| Formula | System | Method | Remark | Result |
|---|---|---|---|---|
| Hf(HBr)(NH2)Br3 adsorbed on Hf/N-terminated HfN(100) | - | RPBE//rev-vdW-DF2 | the same calculation in rev-vdW-DF2 missed its lab check | E_form using solid Hf and HBr, NH3 and H2 gases as references -7.35 eV |
| CH2 adsorbed on the Rh(111) surface with 1.9 preadsorbed EtCp ligands per nm² | in-plane cell area 1.57 nm² | r2SCAN+rVV10//rev-vdW-DF2 | the same calculation in rev-vdW-DF2 missed its lab check on clean surfaces; the slab's lower magnetic state isn't used | formation energy referenced to gas-phase CH4 and H2 0.86 eV |